DFT results

Compound & Symmetry & System & Method & Net moment [μB/atom] \\
\hline
orthorhombic Co4NiPd & Amm2 & (010) surface plane, slab thickness = 5.1 Å & DFT-r2SCAN & 1.50 \\